First-principles data

compound  space group  case  theory  mean density of states in a window of roughly ±0.2 eV centred on E<sub>F</sub> [states/eV per atom]
hexagonal Ge1 N2 Zn1  No. 187  under 1 GPa pressure  vdW-DF-cx  0.384